r²SCAN+rVV10 run on sulphotsumoite (Bi3Te2S) finished: computed band gap = 0.0 eV
r²SCAN run on Nb2CAs MAX phase [P63/mmc], (10-10) surface, ending in As (out of Nb2As) over 2 Nb (out of Nb2As) and 2 C finished: outer atoms move out from slab middle (As) = 0.12 Å
DD-RSH-CAM run on monoclinic zirconium titanate [P2/c], titanium-site niobium (Nb_{Ti}) (remark: further charges may be stable) finished: transition level above valence band (+1/0) = 4.23 eV, transition level below conduction band (+1/0) = 1.40 eV
HSE run on garnet Y3Al5O12 [Ia-3d], interstitial indium diffusion, charge state +1 finished: migration barrier (in all three dimensions) = 0.47 eV